First-principles data

formula	case	functional	remark	density of states within about 0.2 eV of the Fermi energy [states/eV per atom]
CuSn$_4$	(110)-oriented film, thickness ≈ 8 Å, In substituted for the outermost Sn	GGA-PBE	doubtful	0.413